Formula  Symmetry  System  Method  Remark  Result
the gas-phase oxidative addition Rh(hfac)(CO) + CH3CH2I → Rh(C2H5)(hfac)I(CO)  -  hfac: hexafluoroacetylacetonate  ωB97M-V//ωB97X-D3(BJ)  this method missed its lab check on activation energies; backside and radical paths weren't searched  enthalpic barrier at 298 K from infinitely separated reactants along the singlet reaction path -37.0 kJ/mol
4H-SiC(000-1), with one H on each top C atom  -  etch step H2O2(g) → H2O (near the surface, with no covalent bond to it) + O (on the site's neighbour Si and a further C), with the surface's Si-C parted (the first reaction of H2O2 near the C-Si back bond of (*Si)3CH), 0.98 nm² cell  r2SCAN+rVV10  this method missed its lab check on barriers; a structure isn't fully relaxed; another bond may react more easily; on the hexagonally stacked one of this polytype's two terraces  activation energy E_a with respect to the adsorbed reactant state 1.73 eV; transition state energy E_TS referenced to the free reactants 1.48 eV; back-reaction barrier 3.70 eV; effective activation energy E_a,eff (greatest rise from any state to any later state) 1.73 eV
(2×1)-reconstructed Si0.5Ge0.5(100) surface with one H bonded to each dimer atom and 2.4 HCl per nm² added afterward  -  recoil ejection of Cl from the surface, topmost Cl, bonded to 1 surface Si atom, initial velocity along the outward normal, 1.22 nm² supercell, T = 0 K  r2SCAN molecular dynamics  not checked against measurements  residual outward E_trans of escaped Cl3Si (est., E_recoil = 4.203 eV) 0.08 eV; residual outward E_trans of escaped Cl3Si (est., E_recoil = 6.177 eV) 0.65 eV; residual outward E_trans of escaped Cl3Si (est., E_recoil = 6.517 eV) 0.69 eV
H-passivated Si(110) (initially one H per top-layer Si) with HCl added at a coverage of 3.2 nm⁻²  -  recoil ejection of SiHCl2 from the surface, whole SiHCl2 group kicked along the outward surface normal, 1 Si–Si bond to the surface, group's Si atom 1.43 Å below the topmost atom, 1.25 nm² cell, 0 K  r2SCAN+rVV10 on r2SCAN geometries  the same calculation in r2SCAN missed its lab check on differences between elements' cohesive energies  frozen-fragment dissociation energy for loss of neutral SiHCl2 3.19 eV
ordered Hf0.5Zr0.5O2  Pc  Ti-Ga pair (TiHf–GaHf), polar orthorhombic phase, Hf and Zr in alternate (001) planes, charge 0, spin 1/2, about C1 symmetry, nucleus: Ga with 4 O at 1.90 to 1.97 Å, part of the defect, 2.81 Å from the atom with the most spin  hybrid DFT (HSE06)  a lower, rearranged state exists; the isotropic part lacks core polarization  principal value of A(⁶⁹Ga) closest to zero -8.98 MHz; intermediate-magnitude principal value of the ⁶⁹Ga hyperfine tensor -10.1 MHz; ⁶⁹Ga principal hyperfine coupling constant (largest in magnitude) -10.2 MHz
stack of two identically oriented GaSe monolayers with a lateral offset midway between those of AbbA BccB and AbbA CaaC  -  biaxial strain ε = +4%, site order: bottom to top, uppercase = anion  rev-vdW-DF2 in Quantum ESPRESSO on VASP's geometries  not checked against measurements; sensitive to the choice of valence shells  stacking energy relative to AbbA BccB 16.51 meV per unit cell
Li substituted at the W position in non-crystalline Ta40W35Si25  -  arithmetic mean over sites  RPBE on r2SCAN geometries  not checked against measurements; a learned potential made the glass; only 1 site gave a value; sites were chosen for an easy hop of the host's atom  attractive interaction energy with a neighbouring W vacancy (negative if repulsive) 0.04 eV; E_m into a neighbouring V_W 1.27 eV; vacancy-mechanism activation energy referenced to W self-diffusion, ΔE_m − E_b with E_b positive for attraction -1.36 eV
trinickel silicide  Pm-3m  one extra Ru atom, on a Ni site, having kicked out the Ni atom  DFT (r2SCAN)  -  q_Bader(Ru) -0.31 e; μ(Ru) 0.15 μ_B; relaxation volume ΔV_rel 23.0 Å³; shortest ruthenium-silicon distance 2.50 Å; shortest ruthenium-nickel distance 2.54 Å
clean Ru(0001)  -  band of the Si-H stretch of SiH bonded to three Ru (one mode per cell) at the reacting site after the step SiH3* → SiH2* + H* (earlier: SiH4 dissociates at its bond to H), 1.0 nm² supercell  rev-vdW-DF2  other bonds also changed, which the equation doesn't show; the product may have lower forms  average length of the bonds undergoing the stretching vibration 1.503 Å
surface step Si3H8* → SiH3SiH2* + SiH3* on Si-terminated tetragonal WSi2(112) with a preadsorbed CO coverage of 9.6 nm⁻²  -  1.24 nm² surface supercell  rev-vdW-DF2  this method missed its lab check on clean surfaces' barriers; the surface itself rearranges; the layer rearranges into a lower form than its reference; an adsorbed state may be short-lived; the layer has a lower arrangement that the search missed; counts from the reactant's rearranged layer; the search may have missed a lower arrangement of the layer; may include a further rebuilding of the surface; the layer is metastable; a lower path may have been missed; no saddle, and the path may rise further  energy at the proposed path's maximum minus that of the non-interacting adsorbed products 3.31 eV
gaseous ZnEt(iPr)  -  name: ethyl(isopropyl)zinc  binary-encounter-Bethe (BEB) theory on Hartree-Fock orbitals with an ωB97M-V threshold  this method missed its lab check  maximum of the total ionization cross section σ_ion(E) for electron collisions 16.8 Å²
WS2 multilayer of 6 layers in the AbA BcB CaC BcB AbA BcB stacking order  -  stacking listed bottom to top, anions in uppercase  rev-vdW-DF2  not checked against measurements  vdW gap d_vdW between layers 1 and 2 from the bottom (atomic plane to atomic plane) 3.052 Å; vdW gap d_vdW between layers 2 and 3 from the bottom (atomic plane to atomic plane) 3.051 Å; vdW gap d_vdW between layers 3 and 4 from the bottom (atomic plane to atomic plane) 3.051 Å; vdW gap d_vdW between layers 4 and 5 from the bottom (atomic plane to atomic plane) 3.051 Å; vdW gap d_vdW between layers 5 and 6 from the bottom (atomic plane to atomic plane) 3.052 Å
amorphous Ga-Zn oxide (Ga:Zn = 5:1)  -  Ga atom (bonded to 4 O; 4.00 Å from the defect) at an O vacancy (charge 0; the missing O was bonded to 2 Ga and 1 Zn; nearest metals Ga at 1.3 Å, Zn at 1.8 Å, Ga at 2.4 Å, Ga at 2.9 Å and Zn at 3.5 Å)  DFT (r2SCAN)  not checked against measurements; a learned potential made the glass; with the core hole its sign may differ  initial-state contribution to the Ga 1s binding energy shift from the average over Ga atoms in the defect-free film 0.13 eV; initial-state Ga 1s core-level binding energy shift relative to the same atom in the defect-free structure 0.37 eV
a-InGaZnO4  -  Zn atom (neighbours O at 1.94, 2.01 and 2.04 Å; H at 1.68 Å; nearest metal In at 2.94 Å; 1.68 Å from the defect) at an O vacancy holding one H (charge -1; as H on metal; the missing O was bonded to 3 In and 1 Zn; nearest metals In at 1.7 Å, Zn at 1.7 Å, In at 2.1 Å, In at 2.5 Å and Ga at 3.6 Å)  LAK ΔSCF on r2SCAN geometries  not checked against measurements; a learned potential made the glass; it may ionize in a larger cell; metals trap two of the electrons, and in HSE06 such forms are almost never as stable as charge +1; without the cell's charged background, about 0.2 eV higher per unit of positive charge  Zn 2p core-level shift (CLS) from the mean Zn binding energy in the pristine film -0.27 eV
amorphous Ga-Zn oxide (Ga:Zn = 2:1)  -  O atom (bonded to 2 Ga and 1 Zn; 3.19 Å from the defect) at interstitial H (charge -1; as H on metal; nearest metals Ga at 1.6 Å, Ga at 3.3 Å, Ga at 3.4 Å, Ga at 3.5 Å and Ga at 3.5 Å)  DFT (r2SCAN)  not checked against measurements; a learned potential made the glass; usually not the lowest form at this charge; without the cell's charged background, about 0.2 eV higher per unit of positive charge; with the core hole its sign may differ  initial-state contribution to the O 1s binding energy shift from the average over O atoms in the defect-free film -0.25 eV; initial-state O 1s core-level binding energy shift relative to the same atom in the defect-free structure 0.08 eV
bilayer of MoSiGeN4 (N-Si-N-Mo-N-Ge-N from the bottom) on MoSi2N4 in AbBcBbA BaAcAaB stacking  -  site order bottom to top, uppercase = anion, coherently strained layers  r2SCAN+rVV10  not checked against measurements  interlayer gap Δz between the interfacial atomic planes 2.886 Å; electrostatic potential difference (vacuum above minus vacuum below) -580.5 mV; wavenumber of the rigid-layer shear mode 24.7 cm-1; interlayer breathing mode of rigid layers 34.4 cm-1; net number of electrons transferred per unit area from the lower layer to the upper layer 0.00 ×10¹² cm⁻²
a-Ga2O3  -  H atom (neighbours Ga at 1.62 Å (which has 3 O), Ga at 1.92 Å (4 O); nearest O at 2.61 and 2.64 Å) at an O vacancy holding two H (charge +2; as one H on metal and a hydroxyl; the missing O was bonded to 3 Ga; nearest metals Ga at 1.7 Å, Ga at 2.1 Å, Ga at 2.9 Å, Ga at 3.3 Å and Ga at 3.4 Å)  HSE06 on r2SCAN geometries  such values missed their lab check, which had only other elements; a learned potential made the glass  ²H quadrupole coupling constant C_Q 0.069 MHz; asymmetry parameter of the nuclear quadrupole interaction 0.35
interstitial H in amorphous In-Hf oxide (In:Hf = 5:1)  -  mean over sites  DD-PBE0 + transition-state theory with r2SCAN prefactors  a learned potential made the glass; not checked against measurements; only 7 of 18 sites gave a value; in r2SCAN it would probably ionise first at some sites; a larger cell would probably lower r2SCAN's barrier at some sites  log10(k/s⁻¹) for the lowest-barrier M–H → hydroxyl conversion at 100 °C, q = -1 2.6; log10(k/s⁻¹) for the lowest-barrier M–H → hydroxyl conversion at 250 °C, q = -1 5.5; log10(k/s⁻¹) for the lowest-barrier M–H → hydroxyl conversion at 400 °C, q = -1 7.2
MgCp2 adsorbed on bare TiN(100)  -  associative (non-dissociative) adsorption at 0.86 nm⁻²  rev-vdW-DF2  partly dissociated, with a bond stretched by over 18%  shortest Mg-N bond length between adsorbate and surface 2.09 Å
surface reaction Si3H8* + Br* → SiH3SiH2SiH2* + HBr* on an Mo/Si-terminated tetragonal MoSi2(110) slab  -  -  harmonic transition-state theory on r2SCAN+rVV10//rev-vdW-DF2  the same calculation in rev-vdW-DF2 missed its lab check on barriers; an adsorbate has partly split  log10(k_f/s⁻¹) at 200 °C, per site at unit coverages 0.1; log10(k_f/s⁻¹) at 300 °C, per site at unit coverages 2.4; log10(k_f/s⁻¹) at 400 °C, per site at unit coverages 4.0
amorphous In-Ga-Zn-O (In:Ga:Zn = 3:1:2)  -  Zn atom (bonded to 4 O; 3.99 Å from the defect) at interstitial H (charge -1; as a hydroxyl; nearest metals Ga at 2.3 Å, Zn at 2.6 Å, In at 2.7 Å, Ga at 2.8 Å and In at 2.8 Å)  HSE06 on r2SCAN geometries  such values missed their lab check; a learned potential made the glass; it may ionize in a larger cell; metals trap two of the electrons, and in HSE06 such forms are almost never as stable as charge +1  C_Q(⁶⁷Zn) 14.0 MHz
antipolar orthorhombic (Pbca) HfO2 with N on 3.12% of the anion sites and H on 3.12% of the anion sites  -  stress-free, Hf32O60N2H2 cell  r2SCAN+rVV10  not checked against measurements  shortest lattice parameter of the pseudocubic cell 4.993 Å; middle pseudocubic lattice parameter 5.063 Å; largest of the three pseudocubic cell lengths 5.216 Å
amorphous ternary oxide containing indium and zinc in a mole ratio of 2 to 1  -  In atom (with a share of the trapped electrons; neighbours O at 2.14, 2.15, 2.15 and 2.21 Å; nearest metal In at 2.73 Å; 2.3 Å from the defect) at an O vacancy holding one H (charge -1; as H on metal; the missing O was bonded to 3 In; nearest metals In at 1.7 Å, In at 2.3 Å, In at 2.5 Å, In at 3.0 Å and In at 3.0 Å)  HSE06 ΔSCF on r2SCAN geometries  not checked against measurements; a learned potential made the glass; the structure isn't a minimum in HSE06; it may ionize in a larger cell; metals trap two of the electrons, and in HSE06 such forms are almost never as stable as charge +1; without the cell's charged background, about 0.2 eV higher per unit of positive charge  In 3d core-level shift (CLS) from the mean In binding energy in the pristine film -0.32 eV
β-silicon nitride  -  C-C pair (CSi–CSi), net magnetization 1 μB (q = +1), 0 μB (q = 0), metastable geometry for q = 0  DFT (r2SCAN)  the pair isn't bound at some charges; this method missed its lab check  trap level E_t − E_v (1+/0) 0.78 eV; donor ionization energy (1+/0) 4.20 eV
SiCl3N(CH3)2(a) → SiCl2N(CH3)2(a) + Cl(a) on Ti5Si3(0001)-Si/Ti  -  -  harmonic transition-state theory on r2SCAN+rVV10//rev-vdW-DF2  the same calculation in rev-vdW-DF2 missed its lab check on barriers; run without spin, with rev-vdW-DF2's change with spin added; the program warned about an electronic state; the saddle is mainly another motion than the bond's breaking  lg(k_fwd/s⁻¹) at 200 °C 13.0; lg(k_fwd/s⁻¹) at 300 °C 13.1; lg(k_fwd/s⁻¹) at 400 °C 13.1; log₁₀(k_−1/s⁻¹), reverse step, per site with θ = 1 for each reacting adsorbate, T = 300 °C -22.5; log10 of the reactive sticking probability at 300 °C 0.0
vapor-phase conversion of Hf(CH3)Cl3 and Al(CH3)3 into Hf(CH3)2Cl2 and Al(CH3)2Cl by exchange of ligands  -  -  collision-limit rate theory on ωB97M-V//ωB97X-D3(BJ)  not checked against measurements; no saddle was found, and the real rate may be far lower  log10 k_∞ at 100 °C (upper limit, k_∞ in cm³ molecule⁻¹ s⁻¹) -12.0; log10 k_∞ at 200 °C (upper limit, k_∞ in cm³ molecule⁻¹ s⁻¹) -11.2; log10 k_∞ at 300 °C (upper limit, k_∞ in cm³ molecule⁻¹ s⁻¹) -10.7; log10 k_∞ at 400 °C (upper limit, k_∞ in cm³ molecule⁻¹ s⁻¹) -10.4
substitutional H on an O site in amorphous indium tin oxide (In/Sn = 5/1)  -  mean over sites, E_F = E_CBM, vs. ½O2 and ½H2  HISS  a learned potential made the glass; not checked against measurements  formation energy in charge state +1 3.06 eV
decomposition of Al(CH3)2Cl* to Al(CH3)Cl* + CH3* on Cl-covered Al/Rh-terminated RhAl(110) at 5.9 Cl/nm²  -  1.01 nm² surface supercell  RPBE//rev-vdW-DF2  the barrier may be too high, as the path starts above the reactants' lowest state; the layer rearranges into a higher form than its reference, and a lower one may exist  E_TS relative to the gas-phase reactant 1.00 eV; change in apparent activation energy relative to the clean surface, both measured from the gas phase 1.54 eV
nitrogen-doped polar orthorhombic HfO2 (space group Pca2_1), N on 3.12% of anion sites, compensating V_O on 1.56% of O sites  -  (001) film at 0% biaxial strain, Hf32O61N2 cell, lowest unconstrained path found for polarization reversal in 32 formula units  HSE06 on r2SCAN+rVV10 geometries  not checked against measurements; the path passes a structure below both polar states  switching barrier E_b 43.2 meV per formula unit
amorphous WO3  -  reaction W-O + H2S → W-SH + H-O of one molecule with one W-O bond, at one 2.02 Å bond picked as typical, with the attacked W bonded to 5 O, and the leaving O to 2 W at an angle of 170° to the bond  r2SCAN+rVV10  a learned potential made the glass; its cells are open ones, with large voids; rough, as the saddle's unstable mode wasn't resolved; the attacked bond doesn't fully break  zero-point energy correction to the transition-state energy relative to the free gas and the empty glass 0.05 eV
zinc oxide  -  vacancy-Ga pair (VZn–GaZn), lowest-energy structure taken separately for each charge  HSEsol  its two charges lie on unlike sites or axes; not checked against measurements  acceptor ionization energy (0/1-) 0.72 eV; ∂(ε(0/-1) − E_VBM)/∂P -4 meV/GPa; pressure dependence of the (0/-1) level depth below E_C, d(E_C − E_T)/dP 19 meV/GPa
amorphous Ga-Zn oxide (Ga:Zn = 1:1)  -  O atom (neighbours Ga at 1.83 Å (which has 4 O), Zn at 1.92 Å (4 O), Zn at 2.00 Å (3 O); 3.23 Å from the defect) at an O vacancy (charge 0; the missing O was bonded to 4 Zn; nearest metals Zn at 1.8 Å, Zn at 1.8 Å, Zn at 1.9 Å, Zn at 3.0 Å and Ga at 3.3 Å)  r2SCAN with half a core hole  such values missed their lab check; a learned potential made the glass  O K-edge XANES onset shift (same atom, with defect minus without) -0.85 eV; ΔE_centroid (O K-edge XAS, relative to the same atom without the defect) -0.14 eV